Calculated properties

r²SCAN run on rubidium telluride RbTe in P-62m finished: computed Eg = 0.77 eV
HSE06 run on BaHTeI in P6_3mc finished: CBM effective mass = 0.67 m₀
PET-OMat-S (machine-learned potential) run on TaIr2 in Cmcm finished: modulus of rigidity (Hill average) = 140.0 GPa, Hill-averaged Young's modulus = 359.9 GPa, Hill-averaged Poisson ratio = 0.285, polycrystalline longitudinal elastic wave velocity vl = 4.817 km/s, transverse wave speed cT in a polycrystalline solid = 2.641 km/s, θD from the mean sound velocity = 350.9 K
PBEsol run on Ti-Ru-Ni-Ag compound Ti2RuNi2Ag5 in P4/mmm finished: transverse wave speed cT in a polycrystalline solid = 2.346 km/s, θD from the mean sound velocity = 319.2 K
PBEsol run on Pb4MnSe2Te3 in I4mm, +1.2% biaxial strain parallel to (001) (remark: not the ground state) finished: largest local spin magnetic moment μ_spin = 4.384 μB, strain energy Es = 3.137 meV atom⁻¹, average in-plane stress (σxx + σyy)/2 (tensile > 0) = 1.382 GPa
PBEsol run on Hf3TiRh4As4 in Pm finished: E_form = -1.01 eV per atom
r²SCAN run on Cd3Zn2Se3Te2 in Cm, -1.5% uniaxial strain along [100] finished: computed direct band gap = 0.932 eV
HSE06 run on CsUO3Br in P2_1/m, uniaxial [010] strain of +1% finished: computed Eg = 3.58 eV